Calculated properties

With PBE+D3(BJ), we obtain for Sn₃GeSi₂N₈ (Pm) an enthalpy of formation of -0.28 eV/atom.